First-principles data

K2HgTe2 (010) surface (C2/m, #12), film thickness 10.6 Å; MS-PBEl; electron affinity 2.6 eV
Ag9ZnIn2 (P4/mmm, #123), substitutional Cd impurity at the In site (CdIn), site fraction 1/4; DFT-PBEsol; average DOS within approximately ±0.4 eV of the Fermi level 0.294 states/eV per atom
NiIn2Te4 (I-4, #82), substitutional Pt impurity at the Ni site (PtNi), site fraction 1/5; AM05 (remark: doubtful: it includes the strain energy of another functional's geometry); substitutional energy 0.0 eV
La2PdAgGe2 (P-6m2, #187); DFT-PBEsol; average DOS within approximately ±0.4 eV of the Fermi level 0.731 states/eV per atom
Pt4Ag, (101) film, about 10 Å thick ({531} on the underlying cubic axes); HISS; vacuum work function 5.1 eV
Ba4Bi2S (100) surface (C2/m, #12), film thickness 12.3 Å; HISS+SOC; valence band maximum below the vacuum level 2.3 eV
La2SnO5 (Pbam), (010) surface, 9.7 Å film; DFT-PBEsol; valence band maximum below the vacuum level 4.4 eV
YAlGeO5 (Pbam, #55); BEEF-vdW (remark: doubtful: it includes the strain energy of another functional's geometry); formation enthalpy -2.8 eV per atom
ZrTi3Te12 (Cm, #8); PET-OMat-S (machine-learned potential) (remark: doubtful: it includes the strain energy of another functional's geometry); excess enthalpy over a mechanical mixture of P21/m ZrTe3 and P21/m TiTe3 7.610 meV/atom
TiHf2TaSe8 (P2/m, #10); r²SCAN+D3(BJ); unit cell dimension a 6.305 Å; cell parameter along the b axis 3.638 Å; c 12.35 Å
BaMg2Si2 (100) surface (I4/mmm, #139), film thickness 11.5 Å; vdW-DF-cx (remark: doubtful); average DOS within approximately ±0.2 eV of the Fermi level 0.334 states/eV per atom
Al3GaC3 (Pm, #6); DFT-PBEsol (remark: doubtful: it relaxed to a cell whose proportions differ from the given one's by over 8%); average volume per atom 12 Å³ per atom
K2CO3 (P2_1/c, #14), neutral O-site vacancy (VO) (site 3 of 3), 24-atom supercell, referenced to the pure elements; hybrid DFT (HSE06) (remark: doubtful: it includes the strain energy of another functional's geometry); formation energy E_f 4.9 eV
RbGaP (C2/m); hybrid DFT (HSE06); theoretical smallest direct gap 1.462 eV
Mn2FeGaC (P4/mmm, #123), neutral Fe-on-Ga antisite defect (FeGa), 30-atom supercell, referenced to the pure elements; hybrid DFT (HSE06) (remark: doubtful: it includes the strain energy of another functional's geometry); formation energy E_f 0.7 eV
BaCu2Si (100) surface (Pmmn, #59), film thickness 8.3 Å; hybrid DFT (HSE06); vacuum work function 2.8 eV
SrMgAg (Fmmm, #69); DFT (r2SCAN); unit cell dimension a 6.490 Å; cell parameter along the b axis 6.486 Å; c 16.22 Å; D_calc 4.277 g/cm^3; nearest-neighbor distance averaged over all atoms 3.064 Å; mean Sr–neighbor distance (9 nearest neighbors) 3.511 Å
Co5Ga6 (001) surface (Immm, #71), film thickness 18.0 Å; hybrid DFT (HSE06); vacuum work function 4.7 eV
Zr2Ti3RuN6 (010) surface (C2/m, #12), film thickness 4.6 Å; vdW-DF-C09 (remark: doubtful: it includes the strain energy of another functional's geometry); surface formation energy 3.1 J/m²
Sr2NiCuP2 (P-6m2), (11-20) surface, 4.0 Å film; DFT (r2SCAN); average DOS within approximately ±0.2 eV of the Fermi level 0.586 states/eV per atom
WO3 (P-42_1m, #113), substitutional Bi impurity at the W site (BiW), 12.5% Bi doping; DFT (LDA); theoretical max. energy gap near EF 1.354 eV; theoretical occupied-unoccupied gap 0.000 eV [experiment: undoped WO3 (monoclinic, P21/c): band gap = 2.8 eV]
Ba2GeO2S2 (010) surface (P2_1/m, #11), film thickness 6.1 Å; DFT (r2SCAN); surface formation energy 0.4 J/m²
FeCuO (P4/nmm, #129); DFT (LDA) (remark: not the ground state); formation enthalpy -0.6 eV per atom
SrAuGa2Sn (010) surface (Imm2, #44), film thickness 9.3 Å; AM05 (remark: doubtful: it includes the strain energy of another functional's geometry); surface formation energy 0.8 J/m²